First-principles data

Q: What does PBEsol on r2SCAN+rVV10 geometries give for a perovskite cell of 8 BaTiO3 units with co-substitution of 6 Ba by Nd and 6 Ti by Al (one quasi-random cell, stress-free, space group Ama2, pseudocubic axes a ≤ b ≤ c) (remark: not checked against measurements)?
A: The mean Born effective charge of O along a is -2.58 e, the mean Born effective charge of O along b is -2.58 e and the mean Born effective charge of O along c is -2.58 e.

Q: What does PBEsol on r2SCAN+rVV10 geometries give for Cd-doped rock-salt MgO (4 Cd replacing Mg in 16 formula units) (one SQS supercell relaxed to zero stress, P1 symmetry, pseudocubic a ≤ b ≤ c) (remark: not checked against measurements)?
A: The mean Born effective charge of O along a is -2.10 e, the mean Born effective charge of O along b is -2.10 e and the mean Born effective charge of O along c is -2.10 e.

Task: estimate the PBEsol on r2SCAN+rVV10 geometries result for Ruddlesden-Popper Sr5Hf4O13 (stress-free, space group Cmc21, the ideal Ruddlesden-Popper cell's axes a ≤ b) (remark: not checked against measurements).
Answer: mean Born effective charge of O along a -2.70 e, mean Born effective charge of O along b -2.70 e and mean Born effective charge of O along c -2.66 e

Q: What does PBEsol on r2SCAN+rVV10 geometries give for a coherent, periodic multilayer of rock-salt-type SrO and BaO with layers parallel to (111) (period of 2 + 2 cation planes, relaxed to zero stress, R-3m, pseudocubic frame with a ≤ b ≤ c) (remark: not checked against measurements)?
A: The mean Born effective charge of O along a is -2.62 e, the mean Born effective charge of O along b is -2.62 e and the mean Born effective charge of O along c is -2.62 e.